First-principles data

compound & symmetry & case & method & remark & result \\
\hline
amorphous Ga-Zn oxide (Ga:Zn = 1:5) & - & H atom (neighbours Ga at 1.62 Å (which has 3 O), Zn at 1.90 Å (3 O); nearest O at 2.74 and 2.78 Å) at an O vacancy holding two H (charge +2; as one H on metal and a hydroxyl; the missing O was bonded to 2 Ga and 1 Zn; nearest metals Ga at 1.7 Å, Zn at 2.0 Å, Ga at 2.9 Å, Zn at 3.0 Å and Ga at 3.3 Å) & r2SCAN & such values missed their lab check, which had only other elements; a learned potential made the glass & C_Q(²H) 0.062 MHz; quadrupolar asymmetry parameter ηQ 0.32 \\
β-ZrF4(-111) & - & reaction Zr(NMe2)* + F* + Ga(NMe2)3(g) → Zr(NMe2)2* + GaF(NMe2)2(g) at a top Zr atom (originally bonded to 6 F), 1.80 nm² cell & rev-vdW-DF2//r2SCAN+rVV10 & not checked against measurements; a state may be metastable & reaction energy of ligand uptake 0.54 eV \\
vapor-phase exchange reaction [Mo(N(CH3)2)4] + Al(CH3)3 → [Mo(N(CH3)2)3(CH3)] + [Al(N(CH3)2)(CH3)2] & - & - & ωB97X-D3(BJ) & a ground state's spin is unsure & S(products) − S(reactants) at 298 K and 1 bar 12.3 J/(mol K); zero-point energy difference (products minus reactants) 3.2 kJ mol⁻¹ \\
Re_i (intralayer) in free-standing monolayer 2H-MoS2 & - & - & HSE06 & the same atoms are lower as another defect; such sites, shapes and spins missed their lab check & μ_spin, net, at charge -1 2 Bohr magnetons; nearest-neighbor distance of the Re atom (to S) in the -1 charge state 2.23 Å; net atomic charge of Re from Bader analysis, charge state -1 0.64 e \\
hydroxylated α-Al2O3(0001), with 15.3 bridging OH per nm² & - & reaction O-H* + (O)2InMe* → (O)3In* + CH4 (later ligand exchange; following O-H* + InMe3 → O-InMe2* + CH4 and then O-H* + O-InMe2* → (O)2InMe* + CH4; the grafted In is bonded to two O and one OH of the surface), 1.37 nm² cell & transition-state theory on rev-vdW-DF2//r2SCAN+rVV10 & r2SCAN+rVV10 missed its lab check on barriers & lg k (k in s⁻¹) from the initial state at 100 °C -13.1; lg k (k in s⁻¹) from the initial state at 200 °C -7.7; lg k (k in s⁻¹) from the initial state at 300 °C -4.1; lg k (k in s⁻¹) from the initial state at 400 °C -1.7 \\
amorphous In-Ga oxide (In:Ga = 2:1) & - & O atom (bonded to 2 In and 1 Ga; 3.09 Å from the defect) at an O vacancy (charge +2; the missing O was bonded to 3 Ga; nearest metals Ga at 2.2 Å, Ga at 2.5 Å, Ga at 2.6 Å, Ga at 2.8 Å and Ga at 3.1 Å) & HSE06 on r2SCAN geometries & such values missed their lab check; a learned potential made the glass; the structure isn't a minimum in HSE06 & C_Q (e²qQ/h) of ¹⁷O 5.67 MHz \\
bare (110)-oriented tantalum surface & - & ordered monolayer of the sulfonic acid C6H6O3S (R-SO3H → RSO3* + ½ H2, R = phenyl) & BEEF-vdW on rev-vdW-DF2 geometries & not checked against measurements; a small difference, which magnifies errors; at one density or more, a ring has leant over, and binds through its carbons & grafting energy per additional molecule between grafting densities of 3.72 and 4.35 nm⁻² (negative = favourable) -0.8 eV \\
H2PO4⁻-induced Si–O scission of Si(NH2)(OH)2-OSiH3 (SiON cluster model) in water & - & 3 further explicit waters, etchant at 1 mol/L, associative path & PBE0-D3(BJ)/SMD//B3LYP-D4 & this method missed its lab check & Gibbs free energy of the reactant complex relative to the separated reactants at 25 °C 2.4 kJ mol⁻¹; free energy of TS1 (Si–O formation with H transfer) relative to the isolated reactants at 25 °C 23.7 kJ mol⁻¹; relative Gibbs energy of the intermediate adduct (25 °C, separated reactants taken as zero) -36.7 kJ mol⁻¹; G(TS2) − G(separated reactants) for Si–O bond breaking with H transfer at 25 °C 35.8 kJ mol⁻¹; ΔG of the product complex vs. separated reactants (25 °C) 17.9 kJ mol⁻¹ \\
reaction Rh(MeCp)* + H* → Rh* + MeCpH* on Rh(100) & - & MeCpH: 1-methylcyclopentadiene & optB88-vdW//rev-vdW-DF2 & this method puts whole depositions too far uphill; a ligand is bound by another atom than usual; an adsorbate's ring lies on the surface, and has nearly left its metal & reaction energy with each species adsorbed separately 0.50 eV \\
single Ni adatom at a type-A step edge (square microfacet) of Hf(0001) & - & - & r2SCAN+rVV10 & this method missed its lab check on barriers; the program warned about an electronic state; the slab's magnetism may be an artefact & upper-terrace surface diffusion activation energy, hop mechanism 0.261 eV; additional step-edge barrier for hopping down, taken as descent saddle energy minus terrace saddle energy 1.029 eV; Schwoebel barrier for exchange at the step edge (descent saddle less terrace saddle) 0.469 eV \\
amorphous In-Ga-Zn oxide (In:Ga:Zn = 1:3:2) & - & O atom (bonded to 2 Ga and 1 Zn; 3.69 Å from the defect) at an O vacancy (charge +2; the missing O was bonded to 1 In, 2 Ga and 1 Zn; nearest metals In at 2.0 Å, Ga at 2.3 Å, Zn at 2.4 Å, Ga at 2.4 Å and In at 2.7 Å) & r2SCAN & not checked against measurements; a learned potential made the glass; includes a lasting rearrangement of the glass; without the cell's charged background, about 0.2 eV higher per unit of positive charge; with the core hole its sign may differ & initial-state O 1s core-level binding energy shift relative to the O average in the defect-free film 0.48 eV; initial-state contribution to the O 1s binding energy shift, referenced to the same atom with no defect present 0.27 eV \\
NH3-assisted hydrolysis of the Si–N bond in the silicon nitride cluster model Si(NH2)2F-N(SiH3)2 in aqueous solution & - & 3 further explicit waters, etchant at 1 mol/L, associative path & PBE0-D3(BJ)/SMD//B3LYP-D4 & this method missed its lab check & ΔG of the product complex vs. separated reactants (25 °C) -39.6 kJ mol⁻¹ \\
ferroelectric orthorhombic hafnium oxide & - & Sc-N pair (Sc_Hf–N_O), charge +1, at a 3-fold site of O, C1 symmetry, local vibrational mode: the only one, mainly a stretch of O-N & r2SCAN & its lab check passed, but had no case like this & isotopic shift in harmonic frequency on replacing the defect's ¹⁴N with ¹⁵N -16.9 cm⁻¹; harmonic isotopic shift on replacing ¹⁶O with ¹⁸O at a site 1.41 Å from the defect's N -23.8 cm⁻¹ \\
ditantalum nitride & P-31m & diffusion of interstitial C, at rest C takes a site of N and pushes that atom out, in the slowest direction, along [001] & r2SCAN + harmonic transition-state theory & not checked against measurements; the lowest interstitial has a host atom off its site, which may take a high barrier to reach; in the undisturbed crystal it would dissolve less, bind to vacancies more strongly and perhaps move faster; reaching this path from the most stable site may cost more & common logarithm of the diffusion constant in m² s⁻¹ at 100 °C -56.7; common logarithm of the diffusion constant in m² s⁻¹ at 400 °C -34.1; common logarithm of the diffusion constant in m² s⁻¹ at 800 °C -23.7; Arrhenius activation energy Ea of diffusion at 400 °C 3.74 eV; base-10 logarithm of the Arrhenius prefactor for diffusion in m²/s at 400 °C -6.1 \\
N2O* dissociation to NO* and N* on the Mo(110) surface at a Cp precoverage of 2.3 nm⁻² & - & 1.75 nm² cell & optB88-vdW//rev-vdW-DF2 & the same calculation in rev-vdW-DF2 missed its lab check on clean surfaces' barriers; an adsorbed state may be short-lived; it may split as it lands & forward barrier Ea,fwd, referenced to the adsorbed reactant 0.44 eV \\
4H-silicon carbide & P63mc & Ti-Be pair (Ti_Si–Be_Si), 4H polytype, charge -1, spin 1/2, on the hexagonal site of Si and the quasi-cubic site of Si, about C1 symmetry, nucleus: Si with 4 C at 1.86 to 1.90 Å, 1.86 Å from the atom with the most spin, the 3rd highest in isotropic coupling's size of 3 such & r2SCAN on HSE06 geometries & the isotropic part lacks core polarization & A_iso(²⁹Si) 23.1 MHz; ²⁹Si anisotropic hyperfine parameter b (with A∥ = a + 2b) 0.58 MHz \\
missing O atom near the interface of a HfSiO4 film on Si(001) & - & 4.4 Å into the amorphous HfSiO4 from interface 2, the lower (001) face of Si against HfSiO4, at a site bonded to 1 Hf + 2 Si, Fermi level at the VBM of Si, against O2 molecules & r2SCAN & one site in one model; includes a wider rearrangement of the stack; not converged with the cell's size; not checked against measurements & defect formation energy E_f for q = 0 5.26 eV \\
cubic Y2O3 & Ia-3 & Zr on Y's site, on the Y site with 6 O neighbours at a mean 2.28 Å, net spin 1 μB at charge 0 and 0 μB at charge -1, in a metastable form at charge 0 & r2SCAN & from an extrapolated curve; such barriers missed their lab check, and real ones can be far lower & Marcus barrier for electron capture in charge state 0 0.17 eV \\
F-covered monoclinic HfO2(-111), 18.3 F atoms/nm² & - & top Hf atom (originally bonded to 6 F; already out on the surface, 6.3 Å from its lattice site) carrying 2 PEt3, in a rebuilt form of the surface, 1.31 nm² cell & r2SCAN+rVV10 & crowded by its periodic images; the surface has many rebuilt forms, and lower ones may exist; the surface is metastable, as it has a lower form & Bader net atomic charge (NAC) of Hf 2.69 e; sum of the Bader charges of the ligands 0.47 e; Hf atom outward displacement -0.06 Å; d_min(Hf–surface) 2.13 Å; number of bonds anchoring the hafnium atom to the surface that remain 3 \\
silicon (100) surface in the 2×1 reconstruction with one fluorine atom bonded to each dimer atom & - & C atom (in C4H10Al; bonded to 3 H and C; one of 2 alike) of reacted AlEt3 (split into C4H10AlF (with F from the slab, on F) and C2H5 (on Si)), coverage 0.85 per nm² & r2SCAN on r2SCAN+rVV10 geometries & other products may be lower & Bader effective charge of carbon in the ground state 0.13 e; atoms-in-molecules (AIM) charge on C with the core vacancy present and its charge counted -1.06 e; Bader electrons gained by the adsorbate upon core-hole creation (overestimates the charge transfer) 0.09; full span of initial-state C 1s XPS shifts within the set of like atoms (highest − lowest) 0.08 eV \\
Pd-Al compound Pd2Al3 & P-3m1 & freestanding 1.9-nm-thick (10-10)-oriented thin film, 16 atomic layers, both faces Al-terminated, 300 K, current along [0001] & r2SCAN & not checked against measurements & ballistic conductance per unit width at E − EF = -0.2 eV 8.38 G₀/nm; ballistic conductance per unit width at E − EF = -0.1 eV 8.00 G₀/nm; ballistic conductance per unit width at E − EF = +0.1 eV 8.06 G₀/nm; ballistic conductance per unit width at E − EF = +0.2 eV 8.47 G₀/nm \\
bixbyite indium oxide & - & Zn-Mo pair (Zn_In–Mo_In), charge +2, on the In site with 6 O at 2.13 to 2.23 Å, atom: Zn with 4 O at 1.96 to 2.14 Å, part of the defect & r2SCAN & - & ground-state partial charge on zinc from Bader analysis 1.33 e \\
gaseous OsO3 & - & name: osmium trioxide & G0W0@ωB97X-D3(BJ)//ωB97X-D3(BJ) & not checked against measurements & vertical ionization energy from occupied level 7 (counted from the HOMO, degenerate levels as one) 30.3 eV; vertical ionization energy from occupied level 8 (counted from the HOMO, degenerate levels as one) 31.3 eV \\
reaction Al(CH3CH(CH2)CH3)3* → Al(CH3CH(CH2)CH3)2* + CH3CH(CH2)CH3* on Al/Sc-terminated Al3Sc(111) precovered with 5.4 I per nm² & - & 2.03 nm² cell & optB88-vdW//rev-vdW-DF2 & the same calculation in rev-vdW-DF2 missed its lab check on clean surfaces' barriers; the saddle has no imaginary mode on a rigid slab; any barrier to entering the layer is left out & saddle-point energy with respect to the gaseous reactant -0.09 eV \\
second transition state in the aqueous cleavage of the Si-C bond of Si(OSiH3)(OH)2-CH3 (a cluster model of a low-k organosilicate) by water (helped by ethylenediamine) & - & 3 further explicit waters, etchant at 1 mol/L, associative path; at this point: Si-C breaks and H transfer & ωB97M-V/SMD//B3LYP-D4 & - & Wiberg index of the scissile Si–C bond to the leaving group 0.23; IAO-derived charge of the silicon center 1.86 e; IAO charge on the leaving C -1.01 e \\
bare W(110) facet & - & reaction SiH3(NiPr2) → SiH3* + NiPr2* (dissociative adsorption), 1.13 nm² cell & rev-vdW-DF2//r2SCAN+rVV10 & not checked against measurements & adsorption energy of the reactant before it reacts (negative values mean binding) -3.13 eV; reaction energy relative to the separated reactants -2.84 eV; reaction energy relative to the separated reactants, product at the best site found -3.56 eV \\
non-crystalline In–Ga–Zn oxide with [In]:[Ga]:[Zn] = 2:3:1 & - & O atom (bonded to 3 Ga; 3.46 Å from the defect) at interstitial H (charge -1; as a hydroxyl; nearest metals Ga at 2.3 Å, Ga at 2.4 Å, In at 2.7 Å, In at 2.8 Å and In at 3.0 Å) & LAK on r2SCAN geometries & such values missed their lab check; a learned potential made the glass; metals trap two of the electrons, and in HSE06 such forms are almost never as stable as charge +1; includes a lasting rearrangement of the glass & C_Q (e²qQ/h) of ¹⁷O 5.24 MHz \\
clean (010) surface of β-Ga2O3 & - & surface Ga atom (bonded to 3 O, and to F of the adsorbate; 0.3 Å below the adsorbate-free surface's top heavy atom; one of 2 alike) beside reacted SiF4 (split into F3Si (on Ga and O) and F (on Ga)), coverage 0.73 per nm² & r2SCAN+rVV10 & the surface is metastable, as it has a lower form; other products may be lower & shortest Ga-O bond distance 1.74 Å; d_max(Ga–O) 1.86 Å; Ga–F bond length to the adsorbate 2.13 Å \\
Ge(110), with one H on each top Ge atom, after adsorbing 4.4 H per nm² & - & 1.36 nm² cell & rev-vdW-DF2//r2SCAN+rVV10 & a rebuilt layer, which a real surface needn't reach; r2SCAN+rVV10 missed its lab check on level shifts & change in the vacuum level from the unmodified surface, with potentials aligned deep in the slab 0.03 eV \\
amorphous In-Ga-Zn oxide (In:Ga:Zn = 1:4:1) & - & O atom (bonded to 3 Ga; 2.69 Å from the defect) at an O vacancy holding one H (charge +1; as H on metal; the missing O was bonded to 1 In, 2 Ga and 1 Zn; nearest metals Ga at 1.8 Å, Zn at 2.1 Å, Ga at 2.3 Å, In at 2.4 Å and Ga at 3.5 Å) & LAK on r2SCAN geometries & such values missed their lab check; a learned potential made the glass & C_Q (e²qQ/h) of ¹⁷O 4.53 MHz \\
amorphous In-Ga-O with In:Ga = 1:1 & - & O atom (bonded to 2 In and 2 Ga at 1.91 to 2.20 Å), defect-free, quenched sample 6 & HSE06 on r2SCAN geometries & such values missed their lab check; a learned potential made the glass & C_Q (e²qQ/h) of ¹⁷O 2.39 MHz \\
Hf-O bond breaking by H2O in the water-solvated Hf(OH)3-OHf(OH)3 cluster model of HfO2 & - & no further explicit waters, etchant at 1 mol/L, hydrolysis & LC-ωPBE-D3(BJ)/SMD//B3LYP-D4 & this method missed its lab check; the change with temperature is unreliable; the metal has fewer neighbors than in many solids, so may react far more easily than its film; the metal may hold too few waters; ωB97M-V's barriers on metals are below measured ones; forms with a further bridge, which can be much lower, were left out & log10 of the pseudo-first-order Eyring rate constant per bond in s⁻¹ at 80 °C in pure water 5.3; log10 of the pseudo-first-order Eyring rate constant per bond in s⁻¹ at 160 °C in pure water 6.7 \\